{"formula": "InGa5Se2S4", "sg": "Cm, #8", "case": "2D sheet, number of layers: 1", "xc": "HSE06+D3", "cleavage energy [J/m^2]": 0.20}
{"formula": "tialite (Al2TiO5)", "case": "chromium dopant on a titanium site, substitution level 1/6", "xc": "HSE06", "length of lattice vector a [Å]": 3.581, "length of lattice vector b [Å]": 9.331, "unit cell dimension c [Å]": 9.621, "average bond length at the dopant site (6 nearest neighbors) [Å]": 1.925, "relative change in volume per atom [%]": -0.547}
{"formula": "GaTaO4", "sg": "C2/m, #12", "xc": "MACE-MPA-0 (machine-learned potential)", "average volume per atom [Å³ per atom]": 12.9}
{"formula": "KNa2YBr5Cl", "sg": "P1, #1", "xc": "HSE06", "crystallographic density D_x [g/cc]": 3.055, "mean NN distance [Å]": 2.818, "length of lattice vector a [Å]": 7.453, "length of lattice vector b [Å]": 7.490, "unit cell dimension c [Å]": 8.016, "mean nearest-neighbour (NN) distance of chlorine for a coordination number of 4 [Å]": 2.889}